r2SCAN predicts that Co₄Fe₇Si₅ [P4̄3m, #215] has a V/N of 10.6 Å3/atom. r2SCAN gives Ni3InGaSe2 [R-3m] a ΔH_f of -0.34 eV atom⁻¹. r²SCAN+rVV10 predicts that α-GeS has a mass density of 4.15 g/cm^3, an energy above the lowest-energy combination of other phases of 28 meV atom⁻¹ and a cohesive energy per atom of 3.84 eV atom⁻¹. Measurements on it find a density of 4.24 g/cm³ (orthorhombic) and a cohesive energy of 715 kJ/mol, or 3.71 eV per atom (heats of formation). PBE gives Hf₂BiKO₆ [R3, #146] a mass density of 8.05 g/cm^3, an energy above the lowest-energy combination of other phases of -3 meV atom⁻¹ and a cohesive energy per atom of 6.12 eV atom⁻¹. r2SCAN predicts that Heusler SnNi₂Tm (no spin) has a mass density of 10.43 g/cm^3 and a DOS(E_F) of 0.631 per eV per atom. r2SCAN gives scheelite-type SrMoO4 [I41/a] a mass density of 4.69 g/cm^3, an energy above the lowest-energy combination of other phases of -271 meV atom⁻¹ and a cohesive energy per atom of 5.90 eV atom⁻¹. Experimentally, it has a density of 4.701 g/cm³ (tetragonal, 298 K). r2SCAN gives Ti₉N [P6₃/mmc, #194] a mass density of 4.66 g/cm^3, an energy above the lowest-energy combination of other phases of 37 meV atom⁻¹, a cohesive energy per atom of 5.09 eV atom⁻¹ and a DOS(E_F) of 0.86 per eV per atom. r²SCAN+rVV10 gives BeMgS₂ [P3m1, #156] a V/N of 16.7 Å3/atom. r²SCAN+rVV10 gives ordered LiIn₀.₄Al₀.₆S₂ [C222, #21] a ΔH_f of -1.33 eV atom⁻¹. r²SCAN+U predicts that Fe₂Zn₂O₅ [P6₃/mmc, #194] has a V/N of 11.5 Å3/atom. r²SCAN+D3 gives CuNBr [P3̄m1, #164] a layer exfoliation energy of 14.2 meV/Å^2. r2SCAN predicts that ordered NiTe₀.₂₅Se₀.₇₅ [Pmm2, #25] has a maximum local moment m_max of 1.08 Bohr magnetons, a μ_0M_s of 0.00 T and an absolute value of the spin polarization at E_F of 0.0 %. r²SCAN+U predicts that jacobsite (Fe₂MnO₄) has a net magnetic moment μ of 0.71 Bohr magnetons per atom. As measured, Fe2MnO4 (Fd-3m) has a saturation moment per atom of 0.714 μB (spinel, 0 K). r²SCAN+rVV10 predicts that MgNa₆Se₄ [P6₃mc, #186] has a mass density of 2.92 g/cm^3, an energy above the lowest-energy combination of other phases of -5 meV atom⁻¹ and a cohesive energy per atom of 3.07 eV atom⁻¹. HSE06 gives CsAg5Te3 [P42/mnm] a calculated smallest direct gap of 0.54 eV. r2SCAN gives ZnNiGe [Cmce, #64] a bulk modulus K of 119 GPa.